DFT results

Compound & Functional & Remark & Spin moment of Er [μB] & experiment \\
\hline
hcp erbium & vdW-DF-cx & 4f moments left out & 0.00 & ordered moment 9 μB (hcp, for Er, neutron diffraction) \\